First-principles data

| formula | space group | system | theory | remark | result | experiment |
|---|---|---|---|---|---|---|
| FeCo3Ni8 | P-31m | - | PBEsol+DMFT | - | largest lasting moment of a d shell in the paramagnet 2.523 μB; largest instantaneous moment of a d shell 2.756 μB | - |
| Fe2CoGa | P4/mmm | silicon on the gallium site, on 1 of 8 sublattice sites | r²SCAN | - | substitution energy -0.2 eV | - |
| CeC3O6H3 | R3m | neutral carbon vacancy, 26-atom supercell, referenced to the pure elements | r²SCAN | - | formation energy 2.1 eV | - |
| wurtzite CdSe | P63mc | rhenium on the cadmium site, on 1 of 18 sublattice sites | r²SCAN | doubtful | substitution energy 4.7 eV | - |
| V3PdCu | I4mm | - | optPBE-vdW | doubtful: it includes the strain energy of another functional's geometry | formation energy -0.1 eV per atom | - |
| Co2AuSi4 | R-3m | Cd substituting for Au, 1 in 4 | GGA-PBEsol | - | substitution energy 0.4 eV | - |
| GeSe2 | I-42d | scandium on the germanium site, on 1 of 10 sublattice sites | SCAN+rVV10 | - | computed widest gap near the Fermi level 1.738 eV; computed gap between filled and empty levels 0.000 eV | undoped GeSe2 (amorphous): optical gap 2.24 eV (298 K, approximate) |
| hexagonal Sb2Te | P-3m1 | titanium on the antimony site (site 2 of 3), on 1 of 24 sublattice sites | r2SCAN+D3(BJ) | - | density of states within about 0.4 eV of the Fermi level 0.213 states/eV per atom; spin polarisation near the Fermi level 40.56 %; net spin moment of the cell 1.276 μB; largest spin moment on one atom 1.070 μB | - |
| NaF3 | R-3m | - | SevenNet-l3i5 (machine-learned potential) | without LO-TO splitting | highest zone-center phonon 646 cm⁻¹ | - |
| CdO (111) | Pm-3n | 5.4 Å slab | HSE | - | mean distance to the nearest neighbour 2.106 Å; distance between the film's outermost nuclei 3.563 Å; shortest distance between two atoms 2.063 Å | - |
| Ti6CoS2 | P31m | neutral Ti vacancy (12-fold site), 27-atom cell | r2SCAN+rVV10 | - | density of states within about 0.4 eV of the Fermi level 0.753 states/eV per atom | - |
| Ca2Au3Zn4Sn | P-4m2 | neutral Ca vacancy, 30-atom cell | r²SCAN | - | mean outward shift of the defect site's first shell of neighbours -0.008 Å; largest shift of a host atom 0.089 Å | - |
| Ti2WB2 | P4/mbm | - | HSE | - | computed band gap 0.0 eV | - |
| Pt2B (010) | Pnnm | 5.6 Å slab | r²SCAN | - | mean distance to the nearest neighbour 2.109 Å; distance between the film's outermost nuclei 4.428 Å; shortest distance between two atoms 2.082 Å | - |
| PbCN2 | Pnma | 2D sheet, layer number N = 1 | DFT-LDA | - | computed smallest direct gap 2.246 eV | - |
| AgAl3 (100) | Pmmn | 5.8 Å slab | EAM (force field) | - | surface energy 1.1 J/m² | - |
| NdAlSi2 | P-3m1 | - | PBEsol+SOC | - | magnetic moment 0.8 μB per atom | - |
| ordered Ta0.5Nb1.5IrAl3 | P3m1 | - | BEEF-vdW | - | density of states within about 0.4 eV of the Fermi level 0.561 states/eV per atom; energy of mixing from Ta2IrAl3 and Nb2IrAl3 in the P63/mmc structure 1.040 meV/atom | - |
| Ca2CuF8 (100) | C2/m | 4.4 Å slab | PBEsol+D3(BJ) | - | largest spin moment on one atom 0.481 μB | - |
| HfCoPdIn | F-43m | - | BLYP | - | density of states within about 0.4 eV of the Fermi level 0.740 states/eV per atom; largest spin moment on one atom 0.482 μB | - |
| BeCd3Te4 | I-42m | - | r2SCANh | - | computed widest gap near the Fermi level 2.189 eV; computed gap between filled and empty levels 2.189 eV | - |
| VRu3 (111) | Pm-3m | 13.0 Å slab | vdW-DF-cx | - | work function 4.9 eV | - |
| Cs4BeP2 | R-3m | - | HSE | - | volume 41 Å³ per atom | - |
| Y4ZrSi3 | P-31m | - | r²SCAN | - | density of states within about 0.4 eV of the Fermi level 0.663 states/eV per atom | - |
| Ti2Cr2C3 (10-11) | R-3m | 7.6 Å slab | GGA-PBEsol | - | computed band gap 0.0 eV | - |
| Sc5SiSe4 | I4/m | (100) surface, 4.3 Å film | HSE | - | computed band gap 0.0 eV | - |
| Cs2PdSb2 | C2/c | Au substituting for Pd, 1 in 6 | DFT-LDA | doubtful: it includes the strain energy of another functional's geometry | substitution energy 0.6 eV | - |
| Hf2ZrSnSe8 | P2/m | - | r2SCAN+D3(BJ) | - | density of states within about 0.4 eV of the Fermi level 0.145 states/eV per atom | - |
| Cu3NiTe2Se2 | Cmm2 | - | DFT-LDA | doubtful: it includes the strain energy of another functional's geometry | formation energy 0.0 eV per atom | - |
| K3CrH6 (110) | Fm-3m | 8.9 Å slab | GGA-PBEsol | - | surface energy 0.4 J/m² | - |
| ZrSnSe4 | P21/m | 2D sheet, layer number N = 1 | HSE06+D3 | - | computed smallest direct gap 1.705 eV | - |
| SrAl4O7 | C2/c | In substituting for Sr, 1 in 4 | DD-r2SCANH | - | computed gap between filled and empty levels 3.028 eV; net spin moment of the cell 1 μB; largest spin moment on one atom 0.522 μB | - |